Simulation summary

Within HSE06 on r²SCAN geometries, O_Si at the 60° perfect dislocation in Si (Fd-3m, No. 227) (Burgers vector 1/2⟨110⟩, line along ⟨110⟩, glide plane (111), core structure: glide set, with a 5/7 ring and its core atoms paired along the line, one defect per 15.4 Å of line) (remark: the same calculation in r2SCAN missed its lab check) is found to have a binding energy to the dislocation (positive if they attract, charge 0) of 3.12 eV.
Interstitial C at the Si core of the Frank partial of vacancy type in SiC (P63mc) (4H polytype, Burgers vector 1/4[0001], line along ⟨11-20⟩, fault plane (0001), lowest core structure found, one defect per 12.3 Å of line) was studied in dielectric-dependent r²SCAN hybrid on r²SCAN geometries (remark: the same calculation in r2SCAN missed its lab check in Si; may include the metastable core's own relaxation), where its binding energy to the dislocation (positive if they attract, charge 0) equals 5.68 eV.